Computed values

compound & space group & system & theory & remark & result \\
\hline
AlBP₂ & P3m1 & -1% equibiaxial strain in (0001) & HSE06@PBE & - & calculated Eg^dir 1.860 eV \\
FeCoC₂ & Pmc2₁ & - & SevenNet-0 (machine-learned potential) & doubtful: it relaxed to a cell whose proportions differ from the given one's by over 8%; without LO-TO splitting & highest-frequency Γ mode without LO–TO splitting 794 1/cm \\